Simulation summary

Calculations on Ba2AuBi in Fm-3m with r2SCAN+rVV10 yield a shear modulus of 17.4 GPa, a Young's modulus of 44.7 GPa, a Poisson ratio of 0.29, a density of 7.97 g/cm³, a hydrostatic bulk modulus of 35.0 GPa and a universal anisotropy index of 0.32.
Calculations on Hg2Co3O8 in P-1 with r2SCAN+U yield a magnetisation of 0.080 T.
Calculations on NaNi3(CO3)4 in R32 with hybrid DFT (HSE06) yield a calculated gap of one spin of 5.34 eV.
Calculations on LaPdCu2 in Cmcm with DFT (r2SCAN) yield a volume of 18.4 Å³ per atom.
With DFT (r2SCAN), we obtain for Li2MnZrS4 in P2/m a volume of 17.9 Å³ per atom.
With r2SCAN+rVV10, we obtain for tricesium monoxide (Cs3O) in P63/mcm a mean Bader basin volume (Cs) of 70.1 Å³ and a mean Bader basin volume (O) of 19.0 Å³.
With DFT (r2SCAN), we obtain for La(OH)2F in P21/m an electron density of states mass of 0.72 m_e, an effective density of conduction states at 300 K of 1.5e+19 per cm³, a distance to the next conduction band of 0.71 eV, a hole mass of 2.8 m_e, a hole density of states mass of 3.1 m_e and an effective density of valence states at 300 K of 1.3e+20 per cm³.
Calculations on K2MgRh2O6 in R-3 with DFT (r2SCAN) yield a states at the Fermi level per eV per atom of its element (Rh 4d) of 1.30 and a states at the Fermi level per eV per atom of its element (O 2p) of 0.30.
Calculations on ScMg2Pd2Zn2 in C2/m with DFT (r2SCAN) (remark: metallic, and in good metals electrons carry most of the heat) yield a bulk over shear modulus of 3.01, a longitudinal sound speed of 4.48 km/s, a transverse sound speed of 2.15 km/s, a mean sound speed of 2.41 km/s, a Debye temperature of 282 K and a minimum lattice thermal conductivity of 0.75 W/(m K).
Calculations on Co3Pa(BO3)4 in C2 with r2SCAN+U yield an electrons per atom (filled shells, B 2p) of 1.0, a band centre from the valence band top (filled shells, B 2p) of -5.53 eV, an electrons per atom (filled shells, O 2p) of 4.9 and a band centre from the valence band top (filled shells, O 2p) of -3.96 eV.
Calculations on Fe(H2PO4)3 in R-3c with r2SCAN+U yield an energy above hull of 22 meV/atom and a density of 2.14 g/cm³.
With DFT (r2SCAN), we obtain for La3Zn4In7 in C2/m a colour CIELAB (L*) of 82, a colour CIELAB (a*) of 1, a colour CIELAB (b*) of 1 and a colour CIELAB (C*) of 2.